Simulation summary

Compound	System	Method	Remark	Mean optical dielectric constant
P42/nmc-phase ZrO2 whose cation sites are 12.5% Y and whose anion sites are 6.25% F	fully relaxed, single Zr28Y4O60F4 SQS	r2SCAN+rVV10	not checked against measurements; the tetragonal cell is distorted, and is tetragonal only on average	4.83
Mn-doped polar orthorhombic Hf0.5Zr0.5O2 (Pca2₁) with Mn on 9.38% of cation sites and charge-compensating vacancies on 4.69% of O sites	fully relaxed, single Zr15Hf14Mn3O61 SQS	r2SCAN+rVV10	not checked against measurements	4.86
Sr-W co-doped m-ZrO2 (P21/c), 3.12 cat% Sr and 3.12 cat% W	fully relaxed, single Zr30SrWO64 SQS	PBEsol	not checked against measurements	5.36
monoclinic (P21/c) HfO2 with Al on 12.5% of the cation sites, Si on 6.25% of the cation sites and compensating vacancies on 3.12% of the O sites	stress-free, one quasi-random Hf26Al4Si2O62 cell	LDA	not checked against measurements	4.64
Ti-doped m-Hf0.5Zr0.5O2 (P21/c), 18.8 cat% Ti	fully relaxed, single Hf13Zr13Ti6O64 SQS	r2SCAN+rVV10	not checked against measurements	5.06
yttrium and scandium co-doped monoclinic HfO2 (P21/c) on 6.25% and 6.25% of cation sites respectively, with 3.12% of O sites vacant for charge compensation	fully relaxed, single Hf28Y2Sc2O62 SQS	r2SCAN+rVV10	not checked against measurements	4.46
Ce-substituted Pca2₁ HfO2, 9.38% of cation sites	fully relaxed, single Hf29Ce3O64 SQS	HSE06	not checked against measurements	4.53
P42/nmc-phase HfO2 whose cation sites are 12.5% Ta and whose anion sites are 6.25% N	fully relaxed, single Hf28Ta4O60N4 SQS	LDA	not checked against measurements; the tetragonal cell is distorted, and is tetragonal only on average	5.51
Ca-Mo co-doped m-HfO2 (P21/c), 6.25 cat% Ca and 6.25 cat% Mo	fully relaxed, single Hf28Ca2Mo2O64 SQS	LDA	not checked against measurements	5.28
monoclinic (P21/c) HfO2 with La on 3.12% of the cation sites, Al on 3.12% of the cation sites and compensating vacancies on 1.56% of the O sites	stress-free, one quasi-random Hf30LaAlO63 cell	LDA	not checked against measurements	4.94
aluminum–gadolinium co-doped tetragonal HfO2 (P42/nmc), on 3.12% and 3.12% of cation sites respectively, with 1.56% of O sites vacant as compensation	fully relaxed, single Hf30AlGdO63 SQS	LDA	not checked against measurements; the tetragonal cell is distorted, and is tetragonal only on average	5.07
Y-doped polar orthorhombic Hf0.25Zr0.75O2 (Pca2₁) with Y on 12.5% of cation sites and charge-compensating vacancies on 3.12% of O sites	fully relaxed, single Zr21Hf7Y4O62 SQS	HSE06	not checked against measurements; a more distorted form of the stress-free polar phase is lower	4.46